First-principles data

MoNBr3* → MoNBr2* + Br* on the Mo/N-terminated β-Mo2N(001) surface
functional: rev-vdW-DF2
remark: this method missed its lab check; the barrier may be far too high, as the path may not begin at the reactant's lowest pose
activation barrier from the adsorbed reactant: 0.33 eV

P21/c-phase ZrO2 with 6.25% of cation sites Gd, 3.12% of cation sites Si and 1.56% of O sites vacant to compensate charge, no applied stress, one SQS realization with cell contents Zr29Gd2SiO63
functional: HSE06 on r2SCAN+rVV10 geometries
remark: not checked against measurements; 4f levels left out
highest filled level relative to the polar Pca21 phase's (aligned at the anions): 0.00 eV
lowest empty level relative to the polar Pca21 phase's (aligned at the anions): 0.05 eV

W at the Σ9 (114)[1-10] symmetric tilt grain boundary in fcc Rh, one solute atom per 1.23 nm²
functional: GGA-PBEsol
remark: only its sign in r2SCAN was checked against measurements; the fracture surfaces are metastable
Rice-Wang change in the work of separation per solute atom (negative if embrittling) (solute at its most stable site on either fracture surface): -0.33 eV

amorphous HfO2 on amorphous InGaZn4O7, In atom (bonded to 6 O at 2.11 to 2.32 Å; 7.1 Å into the amorphous InGaZn4O7 from the interface) in a stack
functional: HSE06 ΔSCF
remark: atoms' shifts narrowly missed their lab check; one small model of the interface
core-level In 3d binding-energy shift (relative to the mean line inside the amorphous InGaZn4O7): -0.13 eV

H at an O vacancy site in amorphous Ga Zn oxide with Ga and Zn in the atomic ratio 5:1, mean over sites, Fermi level at the conduction band minimum, against ½O2 and ½H2
functional: DD-PBE0
remark: a learned potential made the glass; not checked against measurements
formation energy (charge +1): 4.72 eV
formation energy (charge -1): 3.87 eV

bare Ru(0001), reaction [S]* + Ru(tmm)(CO)3 → [S]Ru(tmm)(CO)2* + CO (Ru(tmm)(CO)3 = tricarbonyl(trimethylenemethane)ruthenium) at a full inhibitor layer of benzenethiol (bound by PhSH → C6H5* + S* + ½ H2; 1.9 per nm²), 1.57 nm² cell
functional: r2SCAN+rVV10
remark: an unconfirmed saddle
reacting Ru-S distance at the transition state: 2.94 Å
reacting Ru-C distance at the transition state: 2.65 Å

clean W(110), HfCl4 adsorbed on a full inhibitor layer of methanesulfonic acid (bound by MeSO3H → CH3SO3* + ½ H2; 6.1 per nm²), 1.48 nm² surface unit cell
functional: r2SCAN+rVV10
shortest distance from the molecule's Hf to an inhibitor's O: 2.20 Å
height of the precursor's Hf above the undisturbed layer's top heavy atom: 2.3 Å
net Bader charge of the adsorbed molecule: -0.08 e

(1,5-cyclooctadiene)(ethylcyclopentadienyl)iridium adsorbed on bare Cu(111), associative (non-dissociative) adsorption at 0.67 nm⁻²
functional: r2SCAN+rVV10
remark: this method missed its lab check
adsorption energy (negative if bound): -1.23 eV

a-InGaZnO4 (low density, 5.24 g/cc), O atom (neighbours Ga at 1.87 Å (which has 4 O), Ga at 1.91 Å (5 O), In at 2.14 Å (4 O); 3.65 Å from the defect) at an O vacancy (charge 0; the missing O was bonded to 2 In and 2 Zn; nearest metals In at 2.1 Å, In at 2.1 Å, Zn at 2.5 Å, Zn at 2.6 Å and Ga at 3.7 Å)
functional: HSE06 on r2SCAN geometries
remark: such values missed their lab check; a learned potential made the glass; includes a lasting rearrangement of the glass
quadrupole coupling C_Q of ¹⁷O: 4.34 MHz
field-gradient asymmetry η: 0.58

intermediate in the aqueous cleavage of the Si-Si bond of SiH2(SiH3)-SiH3 (a cluster model of silicon) by HF2⁻ with NH4⁺, 3 further explicit waters, etchant at 1 mol/L, its parts already together, associative path; at this point: adduct
functional: ωB97M-V/SMD//B3LYP-D4
Si-Si Wiberg bond order (bond to the leaving group): 0.97
intrinsic atomic orbital charge on the central Si: 0.48 e
intrinsic atomic orbital charge on the leaving Si: 0.33 e
Si-F Wiberg bond order (new bond): 0.25

isolated slab with 6 metal-atom layers built from bulk P42/nmc Hf0.5Zr0.5O2 in the (101) orientation, indexed on a 3.6 × 3.6 × 5.2 Å cell, Hf and Zr in alternate planes, bare, doped with 1 La for Hf and 1 interstitial H per 45 Å² cell, dopants in the outermost cation layer
functional: r2SCAN on r2SCAN+rVV10 geometries
remark: not checked against measurements
solution energy (taking up hexagonal La2O3 and H2O and giving off monoclinic HfO2): -2.416 eV per La
change on doping in the vacuum-level step (face near the dopants minus far face): -1.22 eV

OH-terminated amorphous SiO2 (4.1 OH nm⁻²), etch step (*O)2Si(OH)2 + H2O(g) → (*O)Si(OH)3 + *OH (H2O breaking the Si-O back bond, with a neighbouring group of the surface as the proton's relay; once the site has reacted with 1 H2O), Si site with initial Si-O bond lengths of 1.61, 1.63, 1.63 and 1.63 Å, cleavage of the 1.63 Å bond, 1.45 nm² surface cell
functional: HSE06-D3(BJ)//r2SCAN+rVV10 with a CCSD(T) cluster correction
remark: r2SCAN+rVV10 missed its lab check on barriers; one patch of a glass that a learned potential made; one site of one small amorphous model; the surface is metastable, as it has a lower form
activation barrier (from the adsorbed state): 2.11 eV
transition-state energy (relative to the separated reactants): 1.44 eV
reverse barrier: 1.65 eV

TiO2:B (rutile, 2 B_Ti + 1 V_O in 8 f.u.), stress-free P1 phase, most stable arrangement tested, ideal rutile frame with a ≤ b, single-domain state at fixed strain and 0 K
functional: GGA-PBEsol
remark: the same calculation in r2SCAN+rVV10 missed its lab check; the rutile cell is probably only metastable; the cell is polar, so this may be a frozen ferroelectric's response; undoped rutile TiO2 comes out much too soft
permittivity between fields of ±1 MV/cm (along c): 41.9
polarization induced by 1 MV/cm (along c, in the stiffer sense): 3.58 μC/cm²
energy density stored at 1 MV/cm (along c, in the stiffer sense): 1.76 J/cm³
polarization induced by 1 MV/cm (along c, in the softer sense): 3.67 μC/cm²
energy density stored at 1 MV/cm (along c, in the softer sense): 1.83 J/cm³

Si(100)-(2×1), with one H on each dimer atom, after adsorbing 5.1 HF per nm², removal of one surface atom as SiF2(g), 1.18 nm² cell
functional: r2SCAN+rVV10
remark: not checked against measurements; a rebuilt layer, which a real surface needn't reach; an upper bound
removal energy (at the easiest site found, with any ligands taken from the surface): 2.25 eV

the reaction CH3* + O* → CH2* + OH* on Ir(211)
functional: RPBE//rev-vdW-DF2
remark: not checked against measurements
reaction energy (each species adsorbed separately): -0.13 eV

amorphous Si3N4 film surface with NH2 and NH site densities of 4.3 and 4.3 nm⁻², respectively, reaction N-H* + MoCl5 → N-MoCl4* + HCl at a full inhibitor layer of pivalic acid (bound by tBuCOOH + NH2* → C5H9O2* + NH3; 3.4 per nm²), 1.16 nm² surface unit cell, gas-phase pressure of 10 Pa
functional: transition-state theory on rev-vdW-DF2//r2SCAN+rVV10
remark: not checked against measurements; from a constrained structure, not a true saddle; its edge-sharing tetrahedra may be unusually reactive; one patch of a glass that a learned potential made; the final products' energy is unknown; the slab has a lower form; with estimated vibrations
log10 of the net rate per site in s⁻¹, ignoring competing reactions (250 °C): -53.3
log10 of the net rate per site in s⁻¹, ignoring competing reactions (400 °C): -41.9
log10 of the net rate per site in s⁻¹, ignoring competing reactions (550 °C): -34.6

surface reaction H2O_ads + Cl_ads → HCl_ads + OH_ads on Si-terminated Mo5Si3(110)
functional: rev-vdW-DF2
remark: this method missed its lab check; the top lies below the separated reactants or products
activation barrier from the separately adsorbed reactants: 0.76 eV

N-decorated O vacancy near the interface of amorphous SiO2 on amorphous InGaZnO4, in the amorphous InGaZnO4, 0.7 Å away from interface 2
functional: HSE
remark: one site in one model
net spin moment (charge state +1): 0.00 μB
length of the N atom's shortest bond, to O (charge state +1): 1.475 Å
intrinsic atomic orbital (IAO) charge of the N atom (charge state +1): -0.75 e

Sn3GaZr5 (P6_3/mcm), relaxed using the r2SCAN functional
functional: r²SCAN
mean Fermi velocity: 3.44 ×10⁵ m/s

hydrolytic cleavage of the boron–nitrogen bond of the SiBN model compound B(OH)2-NHSiH3 by H3O⁺ in aqueous acid, 3 added explicit waters, c(etchant) = 1 mol/L, along the associative path
functional: DLPNO-CCSD(T)/CBS//B3LYP-D4 plus ωB97M-V/SMD solvation
remark: this method missed its lab check
Gibbs energy barrier at 25 °C (largest rise from the reactants or any minimum reached first): 49.6 kJ/mol
log10 of the Eyring rate per bond in s⁻¹ (25 °C, 1 mol/L of etchant): 4.1

amorphous indium-gallium oxide (2:1 In:Ga), O atom (bonded to 1 In and 2 Ga at 1.87 to 2.24 Å), no defects, quench #1
functional: LAK on r2SCAN geometries
remark: such values missed their lab check; a learned potential made the glass
quadrupole coupling C_Q of ¹⁷O: 2.45 MHz

surface obtained from clean α-Al2O3(0001) by exchanging 10.2 O/nm² for 2 F apiece, surface unit cell of 1.37 nm²
functional: r2SCAN+rVV10
remark: a rebuilt layer, which a real surface needn't reach
mean Bader charge before the modification (lifted surface Al bonded to 3 F of the added atoms): 2.55 e
mean Bader charge after the modification (lifted surface Al bonded to 3 F of the added atoms): 2.61 e
mean length of the intact back bonds to O before the modification (lifted surface Al bonded to 3 F of the added atoms): 1.687 Å
mean length of the intact back bonds to O after the modification (lifted surface Al bonded to 3 F of the added atoms): 1.726 Å

BaTiO3 in the perovskite structure with 1 Al and 1 F substituting for Ti and O, respectively, per 8 f.u., most stable arrangement identified, unstressed, Cm (No. 8), pseudo-cubic frame a ≤ b ≤ c, mechanically clamped monodomain at 0 K
functional: GGA-PBEsol
remark: the same calculation in r2SCAN+rVV10 missed its lab check; functionals disagree over twofold along one direction; the cell is polar, so this may be a frozen ferroelectric's response
mean static permittivity: 121
static permittivity along a: 166
static permittivity along b: 166
static permittivity along c: 30.5

interstitial H in amorphous In-Ga-Zn oxide (In:Ga:Zn = 5:1:3)
functional: HSE
remark: a learned potential made the glass; the activation energy is too high, to judge by measurements
standard deviation over samples of the long-range migration barrier from the deepest site (charge +1): 0.14 eV